Simulation summary

## Si(100)-(2×1), with one H on each dimer atom, carrying the product of Ru(dmbd)(CO)3 → Ru(dmbd)(CO)2* + CO, reaction Ru(dmbd)(CO)2* + H2 → Ru(dmbd)(CO)(H2)* + CO, supercell area 1.18 nm², p_gas = 10 Pa
transition-state theory on HSE06-D3(BJ)//r2SCAN+rVV10 results
remark: not checked against measurements; other bonds change too
log10 k_fwd (k_fwd in s⁻¹, adsorbed reactant) at 250 °C: -6.3

## AlN(0001), with NH2 on three in four of the top Al atoms and NH3 on the rest, carrying the product of Mo(cht)(CO)3 → Mo(cht)(CO)2* + CO, reaction Mo(cht)(CO)2* + H2 → Mo(cht)(CO)(H2)* + CO, supercell area 1.00 nm², p_gas = 10 Pa
transition-state theory on HSE06-D3(BJ)//r2SCAN+rVV10 results
remark: not checked against measurements; the ligand could probably leave far faster unaided; the polar slab has an unscreened field; with estimated vibrations
log10 k_fwd (k_fwd in s⁻¹, adsorbed reactant) at 250 °C: -7.4